DFT results

At the HSE06 level, Ti3Bi3LaO12 (space group Pc) shows a computed Eg (direct) of 3.97 eV and a computed electronic band gap Eg with SOC included of 3.71 eV. According to r²SCAN+U, double perovskite MoNiBa2O6 has a Λ50 (r2SCAN+U phonon BTE, 300 K) of 32.1 nm and a four-phonon scattering fraction for heat-carrying modes at 300 K from the Boltzmann transport equation with r2SCAN+U of 6.9 %. At the r²SCAN+rVV10 level, AuRbS3(001) surface (space group C2/c) shows a surface energy σ of 0.22 J/m2. According to HSE06, NaGaW2O8 (space group C2/c) has a computed E_gap of 6.08 eV.